Computed values

monoclinic YIn3 (#12), neutral indium-on-yttrium antisite (In_Y) (site 2 of 2), In-rich limit, 36-atom supercell by r2SCAN => E_f 0.54 eV
AgCu2BiF8 (I-4), neutral F vacancy (site 1 of 2), 24-atom cell, from the pure elements by r2SCAN+D3(BJ) => E_f 2.93 eV